Computed values

In4B2AsP5 (Cm, No. 8) by DFT-PBEsol -> mean As NN distance 2.265 Å, mean P NN distance 1.988 Å